Computed values

According to HSE06 at r2SCAN's lattice, a nearest-neighbor Se<sub>P</sub>–H<sub>i</sub> pair in cubic indium phosphide in F-43m (charge 0, C3v symmetry) has a H–In bond length at the defect (64-site supercell, single k-point) of 1.879 Å.